Calculations on Mg3ZnTe4 (P-43m) (temperature: 300) with Boltzmann equation in PBEsol yield a mean κL at 300 K (BTE, PBEsol) of 8.32 W/m-K, a phonon thermal conductivity κph in the direction where it is lowest, from the Boltzmann equation with the PBEsol functional at 300 K of 8.32 W/m-K, a lattice thermal conductivity anisotropy κ_max/κ_min at 300 K (PBEsol, BTE) of 1.00, an average phonon linewidth-to-frequency ratio at 300 K from the Boltzmann transport equation with PBEsol of 1.25 % and a relative contribution of phonon coherences to the lattice thermal conductivity at 300 K (BTE, PBEsol) of 1.28 %. Calculations on Ba3Mo2O7 (I4/mmm) with r2SCAN0 yield an atomic volume of 14.7 A^3/atom.